Computed values

At the r2SCAN meta-GGA level, the (011) facet of NaAg3O2 (Ibam, #72) (a half layer of Na termination above O, from the bulk band edges) shows an ionization potential (IP) of 4.0 eV.
At the HSE06 hybrid DFT level, the (10-1) facet of As5Te7I (Cm, #8) (I termination above Te, from the bulk band edges) shows an ionization potential (IP) of 4.9 eV.
According to r2SCAN+rVV10, the (010) facet of CsAgBr2 (Cmcm, #63) (Br termination above Cs, from the bulk band edges) has an ionization potential (IP) of 4.9 eV.
According to HSE06 hybrid DFT, the (021) facet of TlCuHfS3 (Cmcm, #63) (S termination above Hf, from the bulk band edges) has an ionization potential (IP) of 5.9 eV.